r2SCAN+rVV10 gives the reaction Si2H6(g) → SiH3* + SiH3* (dissociative adsorption; SiH3 goes to the Ge atom and SiH3 to the Sn atom) at the two atoms of one dimer (bare Ge and bare Sn) on 2×1-reconstructed Ge(001), otherwise H-terminated (cell cross-section 2.56 nm² parallel to the surface) (remark: not checked against measurements) an E_ads before reaction (negative = bound) of -0.46 eV and a reaction energy relative to the separated reactants of -1.80 eV.
r2SCAN+rVV10 gives the etch step (*Si)2SiBr2 + Br2(g) → (*Si)SiBr3 + *SiBr (Br2 breaking the Si-Si back bond; once the site has reacted with 1 HBr) on Si(111), with one H on each top Si atom (1.15 nm² cell) (remark: not checked against measurements) an E_ads before reaction (negative = bound) of -0.33 eV and a lowest reaction energy found among the sites, separated reactants to product of -1.05 eV.
rev-vdW-DF2//r2SCAN+rVV10 gives the reaction SiH2I2(g) → SiH2I* + I* (dissociative adsorption) at the two atoms of one dimer (bare Ge and bare Ge) on 2×1-reconstructed Ge(001), otherwise H-terminated (cell cross-section 2.56 nm² parallel to the surface) (remark: not checked against measurements) an E_ads before reaction (negative = bound) of -0.61 eV and a reaction energy relative to the separated reactants of -1.81 eV.
r2SCAN+rVV10 gives the etch step *NH + HF(g) → F (on 1 Ga) + *NH-H (HF splitting its H-F bond) on (10-10) face of GaN with one F adsorbed on each topmost Ga site and one H on each topmost N site (computational cell spanning 0.99 nm² in the surface plane) (remark: not checked against measurements) an adsorption energy E_ads before reaction (negative = exothermic) of -0.63 eV and a reaction energy from separated reactants to product of 0.71 eV.
rev-vdW-DF2//r2SCAN+rVV10 predicts that the reaction SiH2Cl2(g) → SiHCl2* + H* (dissociative adsorption; SiHCl2 goes to the C atom and H to the Si atom) at two bonded surface atoms (bare Si and bare C) on otherwise H-covered 4H-SiC(11-20) (1.07 nm² cell) (remark: not checked against measurements) has an E_ads before reaction (negative = bound) of -0.46 eV and a reaction energy relative to the separated reactants of -2.32 eV.
r2SCAN+rVV10 gives the etch step HF(g) → F (on 1 Al) + H (on 1 Al and 2 Ni) (HF breaking its H-F bond) on bare (110) facet of NiAl (simulation cell with a 0.92 nm² cross-section parallel to the surface) (remark: not checked against measurements) an E_ads before reaction (negative = bound) of -0.28 eV and a reaction energy from the separated reactants to the product of -1.51 eV.
ωB97M-V//r2SCAN+rVV10 predicts that the etch step *Zn + *OH + HI(g) → *Zn-I + H2O(g) (HI turning OH into H2O, with its I going to Zn) on amorphous InGaZnO4 surface with 6.9 OH nm⁻² (simulation cell with a 1.16 nm² cross-section parallel to the surface) (remark: not checked against measurements; one patch of a glass that a learned potential made; the surface is metastable, as it has a lower form) has an E_ads before reaction (negative = bound) of -0.42 eV, an energy of the separated products relative to the separated reactants of -1.04 eV, an energy of reaction from the isolated reactants to the adsorbed products, without desorption of -1.29 eV and a desorption energy (E_des) of the gas-phase product of 0.24 eV.
r2SCAN+rVV10 predicts that the reaction SiCl2(g) + H* → SiHCl2* (insertion in a surface bond) at a surface Si atom on hydrogen-terminated Si(001)-2×1 surface with one phosphorus atom just beneath the reaction site (cell cross-section 2.36 nm² parallel to the surface) (remark: not checked against measurements) has an E_ads before reaction (negative = bound) of -0.61 eV.
HSE06-D3(BJ)//r2SCAN+rVV10 predicts that the etch step (*N)2(*NH)SiF + H2O(g) → (*N)2SiF(OH)···*NH2 (H2O adding across the Si-N back bond (to *NH)) on (0001) surface of β-Si3N4 with 6.0 NH2 nm⁻² and 6.0 NH nm⁻² (simulation cell with a 1.50 nm² cross-section parallel to the surface) (remark: not checked against measurements) has an E_ads before reaction (negative = bound) of -0.41 eV and a reaction energy from the separated reactants to the product of 0.65 eV.
r2SCAN+rVV10 predicts that the reaction O-InMe2* + H2O → O-InMe(OH)* + CH4 (co-reactant's ligand exchange; following O-H* + InMe3 → O-InMe2* + CH4; the grafted In is bonded to one O and one OH of the surface) on hydroxylated wurtzite ZnO(0001) with 5.6 bridging OH/nm² (cell cross-section 1.08 nm² parallel to the surface) (remark: not checked against measurements; the polar slab has an unscreened field) has an E_ads before reaction (negative = bound) of -1.20 eV, a reaction energy with both reactants and products at infinite separation of -1.29 eV, a reaction energy for the lowest-energy site found, between separated reactants and separated products of -1.37 eV, an energy of reaction from isolated reactants to adsorbed products, before any product desorbs of -1.59 eV and an E_des of the gaseous product of 0.30 eV.
r2SCAN+rVV10 gives the reaction N-H* + GaMe3 → N-GaMe2* + CH4 (first ligand exchange) on AlN(10-10), with one NH2 on each top Al and one H on each top N (0.93 nm² cell) (remark: not checked against measurements) an adsorption energy E_ads of the reactant (negative = exothermic) of -1.10 eV, an E_rxn (non-interacting reactants to non-interacting products) of -0.89 eV, a net energy change from isolated reactants to isolated products at the most favorable site examined of -1.86 eV and an E(adsorbed products before desorption) − E(separated reactants) of -0.77 eV.
r2SCAN+rVV10 gives the etch step (*O)3Si(OH) + H2O(g) → (*O)2Si(OH)2 + *OH (H2O breaking the Si-O back bond) on amorphous SiO2 surface with 4.1 OH nm⁻² (initial d(Si–O) = 1.59, 1.61, 1.64, 1.65 Å at one Si site, 1.45 nm² supercell) (remark: not checked against measurements; one patch of a glass that a learned potential made; one site of one small amorphous model; the surface is metastable, as it has a lower form) an E_ads before reaction (negative = bound) of -0.75 eV, a reaction energy from the separated reactants to the product of -1.12 eV and a lowest reaction energy found among the sites, separated reactants to product of -1.27 eV.
rev-vdW-DF2//r2SCAN+rVV10 predicts that the ligand transfer F* + SiCl4 → Cl* + SiFCl3, which hands Cl to a top Ga atom (originally bonded to 3 F and 2 O; already with 2 Cl in place of as many F) on fluorinated β-Ga2O3 (010) surface with an F coverage of 11.6 nm⁻² (simulation cell with a 1.37 nm² cross-section parallel to the surface) (remark: not checked against measurements; the surface is metastable, as it has a lower form) has an E_ads before reaction (negative = bound) of -0.48 eV.
ωB97M-V//r2SCAN+rVV10 gives the reaction H2O(g) → OH* + H* (dissociative adsorption; OH goes to the Si atom and H to the Ge atom) at the two atoms of one dimer (bare Si and bare Ge) on 2×1-reconstructed Si(001), otherwise H-terminated (cell cross-section 2.36 nm² parallel to the surface) (remark: not checked against measurements) an E_ads before reaction (negative = bound) of -0.88 eV and a reaction energy relative to the separated reactants of -2.52 eV.
r2SCAN+rVV10 gives the reaction CBr4(g) → CBr3* + Br* (dissociative adsorption; CBr3 goes to the As atom and Br to the Ga atom) at the two atoms of one dimer (bare Ga and bare As) on clean GaAs(001)-c(4×4)α surface (middle dimer of the dimer group, 1.28 nm² slab cell) (remark: not checked against measurements) an E_ads before reaction (negative = bound) of -0.83 eV and a reaction energy relative to the separated reactants of -2.10 eV.
r2SCAN+rVV10 predicts that the reaction Mg(C5H5)2(g) + H* → MgC5H5* + C5H6(g) (exchange with a surface group; the molecule's C atom bonds to the surface group's H atom, and the rest of the molecule stays on the surface) at a surface N adatom on H-covered In0.25Ga0.75N(0001)-2×2 with N adatoms (1.11 nm² cell) (remark: not checked against measurements; one random arrangement of the alloy) has an E_ads before reaction (negative = bound) of -1.58 eV, a reaction energy with both reactants and products at infinite separation of 0.74 eV, an energy of reaction from isolated reactants to adsorbed products, before any product desorbs of -0.05 eV and an E_des of the gaseous product of 0.79 eV.